IrKTe₂ (space group P3̄m1, trigonal) was studied in DFT-HSE06, where its wavenumber of the lowest-lying optical phonon at the Brillouin zone centre (negative if imaginary) equals 88.72 1/cm.

potassium hexafluorobismuthate (space group P312, trigonal) was studied in PET-MAD-S 1.6 (machine-learned potential), where its VRH shear modulus G equals 5.06 GPa, its VRH Young's modulus equals 13.29 GPa, its elastic constant C11 equals 16.15 GPa, its elastic constant C12 equals 7.58 GPa, its elastic constant C13 equals 9.35 GPa and its elastic constant C33 equals 25.51 GPa.

gamma′-tetranickel nitride (-0.8% biaxial strain in the (001) plane) was studied in DFT-r2SCAN, where its mass per unit volume equals 8.301 g cm⁻³, its mean nearest-neighbour distance equals 1.987 angstrom, its smallest first-neighbour distance of nickel equals 1.831 angstrom, its maximum first-shell Ni–neighbour separation r_max equals 2.607 angstrom and its lattice strain perpendicular to the (001) planes equals 0.573 %.

VAg₃Te₄ (space group P4̄3m, cubic) was studied in HISS, where its CBM effective mass equals 1.04 m_e.

Ca₂BaO₃ (space group Immm, orthorhombic) was studied in rigid-ion Morse (force field), where its bulk elastic modulus equals 86 GPa.

Pd₂Pt (space group P3̄m1, trigonal) was studied in SevenNet-0 (machine-learned potential), where its wavenumber of the lowest-lying optical phonon at the Brillouin zone centre (negative if imaginary) equals 58.09 1/cm.

Within DFT-HSE06, NbGe2 (space group Fddd) is found to have a Debye temperature from elastic constants of 468.1 K.

Within DFT-r2SCAN, Al₃In₃Sb₂As₄ (space group P3m1, trigonal) (-2% biaxial strain in the (11-20) plane) (remark: without LO-TO splitting) is found to have a highest-frequency Γ mode without LO–TO splitting of 381 1/cm.

Ba4As (space group Pm-3m) was studied in SevenNet-0 (machine-learned potential), where its longitudinal wave speed c_L in a polycrystal equals 3.726 km s⁻¹, its transverse wave speed c_T in a polycrystalline solid equals 1.387 km s⁻¹ and its Debye temperature from elastic constants equals 122.4 K.

Within DFT-r2SCAN, AlZnCsF₆ (space group P312, trigonal) is found to have a wavenumber of the lowest-lying optical phonon at the Brillouin zone centre (negative if imaginary) of 58.86 1/cm, a mean electronic dielectric constant ε_∞ of 1.964, a long-wavelength index of refraction (isotropic average) of 1.401 and a Δn (n_e − n_o) of -0.011.

Within AM05, Zn₃PdNi₂Rh₃Al₃ (space group Imm2, orthorhombic) (remark: doubtful: it includes the strain energy of another functional's geometry) is found to have an energy of mixing ΔE_mix (reference states: AlRhPdZn and AlRhNiZn, both in space group F4̄3m) of 2.660 meV/atom.

HfAl₂ZnO₆ (space group R3, rhombohedral) was studied in DFT-r2SCAN, where its atomic volume equals 9.7 Å^3/atom.